Simulation summary

HfZrO4 (Pc), Mg on Hf's site next to W on Hf's site, polar orthorhombic phase, Hf and Zr in alternate (001) planes, charge +1, spin 1/2, about C1 symmetry, nucleus: O with 2 Zr at 2.06 to 2.18 Å, 1 Hf at 2.07 Å and 1 Mg at 2.38 Å, 2.81 Å from the atom with the most spin by r2SCAN on HSE06 geometries (remark: in a test radical the isotropic part was over 25% off the all-electron value) → a_iso(¹⁷O) -6.66 MHz, anisotropic part b of the ¹⁷O hyperfine interaction (A∥ = a_iso + 2b) -4.92 MHz
corundum (alumina), Re dopant on an Al site (Re_{Al}), charge -1, spin 1/2, about C1 symmetry, nucleus: O with 3 Al at 1.81 to 2.01 Å and 1 Re at 2.08 Å, 2.08 Å from the atom with the most spin by PBEsol on HSE06 geometries → a_iso(¹⁷O) -6.04 MHz, anisotropic part b of the ¹⁷O hyperfine interaction (A∥ = a_iso + 2b) -6.80 MHz, electric quadrupole interaction constant eQV_zz/h of O-17 1.97 MHz, net unpaired spin inside the atomic Voronoi polyhedron 0.054 electrons
baddeleyite-type hafnium oxide, Ta–N defect pair (Ta_{Hf}–N_{i}), charge +1, spin 1/2, about C1 symmetry, nucleus: O with 1 Ta at 2.00 Å and 2 Hf at 2.09 to 2.14 Å, 2.93 Å from the atom with the most spin by DD-PBE0 on HSE06 geometries (remark: this charge is never the stable one) → a_iso(¹⁷O) -4.47 MHz, anisotropic part b of the ¹⁷O hyperfine interaction (A∥ = a_iso + 2b) -3.03 MHz, net unpaired spin inside the atomic Voronoi polyhedron 0.014 electrons
rutile GeO2 (P42/mnm), Al on Ge's site next to a vacancy of O, charge 0, spin 1/2, about C2v symmetry, nucleus: O with 3 Ge at 1.87 to 1.91 Å, 1.88 Å from the atom with the most spin, mean of 2 alike by PBEsol on HSE06 geometries (remark: this charge is never the stable one) → a_iso(¹⁷O) -23.8 MHz, anisotropic part b of the ¹⁷O hyperfine interaction (A∥ = a_iso + 2b) -4.00 MHz, electric quadrupole interaction constant eQV_zz/h of O-17 8.11 MHz, net unpaired spin inside the atomic Voronoi polyhedron 0.027 electrons
rutile titanium dioxide, Pd dopant on a Ti site (Pd_{Ti}), charge +2, spin 1, about Cs symmetry, nucleus: O with 1 Pd at 1.95 Å and 2 Ti at 1.95 to 1.97 Å, 2.97 Å from the atom with the most spin, mean of 2 alike by r2SCAN on HSE06 geometries (remark: a lower, rearranged state exists; in a test radical the isotropic part was over 25% off the all-electron value) → a_iso(¹⁷O) -0.87 MHz, anisotropic part b of the ¹⁷O hyperfine interaction (A∥ = a_iso + 2b) 3.20 MHz
quartz (silica) (P3_221, no. 154), S–O defect pair (S_{O}–O_{i}), charge -1, spin 1/2, about C1 symmetry, nucleus: O with 2 Si at 1.59 to 1.77 Å, part of the defect, 2.4 Å from the atom with the most spin by HSE06 hybrid DFT (remark: this charge is never the stable one) → a_iso(¹⁷O) -40.7 MHz, anisotropic part b of the ¹⁷O hyperfine interaction (A∥ = a_iso + 2b) -32.4 MHz, net unpaired spin inside the atomic Voronoi polyhedron 0.184 electrons, PAW-sphere s spin population of the atom 0.006 electrons, Np↑ − Np↓ in the atom's PAW sphere 0.158 electrons
B1 magnesium oxide, Li–Ti defect pair (Li_{Mg}–Ti_{Mg}), charge 0, spin 1/2, about Cs symmetry, nucleus: O with 1 Ti at 2.05 Å, 4 Mg at 2.06 to 2.11 Å and 1 Li at 2.21 Å, 2.05 Å from the atom with the most spin by r2SCAN on HSE06 geometries (remark: in a test radical the isotropic part was over 25% off the all-electron value) → a_iso(¹⁷O) -2.44 MHz, anisotropic part b of the ¹⁷O hyperfine interaction (A∥ = a_iso + 2b) -4.72 MHz
β-Ga2O3 (C2/m), Fe on Ga's site next to Li on Ga's site, charge +1, spin 3, on the Ga site with 4 O at a mean 1.84 Å and the Ga site with 6 O at a mean 2.00 Å, about C1 symmetry, nucleus: O with 2 Ga at 1.82 to 1.96 Å and 1 Fe at 1.97 Å, 1.97 Å from the atom with the most spin by DD-PBE0 on HSE06 geometries → a_iso(¹⁷O) -12.4 MHz, anisotropic part b of the ¹⁷O hyperfine interaction (A∥ = a_iso + 2b) -2.01 MHz, electric quadrupole interaction constant eQV_zz/h of O-17 4.93 MHz, net unpaired spin inside the atomic Voronoi polyhedron 0.139 electrons
monoclinic zirconia (P2_1/c, no. 14), Ge–Hf defect pair (Ge_{Zr}–Hf_{Zr}), charge -1, spin 1/2, about C1 symmetry, nucleus: O with 3 Zr at 2.08 to 2.19 Å, 2.57 Å from the atom with the most spin by DD-PBE0 on HSE06 geometries (remark: this charge is never the stable one) → a_iso(¹⁷O) -31.9 MHz, anisotropic part b of the ¹⁷O hyperfine interaction (A∥ = a_iso + 2b) -4.90 MHz, electric quadrupole interaction constant eQV_zz/h of O-17 -1.12 MHz, net unpaired spin inside the atomic Voronoi polyhedron 0.042 electrons
C-type yttrium oxide, Ca–Zr defect pair (Ca_{Y}–Zr_{Y}), charge -1, spin 1/2, on the Y site with 6 O at a mean 2.28 Å and the Y site with 6 O at a mean 2.28 Å, about C1 symmetry, nucleus: O with 1 Zr at 2.15 Å and 3 Y at 2.25 to 2.32 Å, 2.15 Å from the atom with the most spin by DD-PBE0 on HSE06 geometries → a_iso(¹⁷O) -11.2 MHz, anisotropic part b of the ¹⁷O hyperfine interaction (A∥ = a_iso + 2b) -4.64 MHz, electric quadrupole interaction constant eQV_zz/h of O-17 -1.37 MHz, net unpaired spin inside the atomic Voronoi polyhedron 0.079 electrons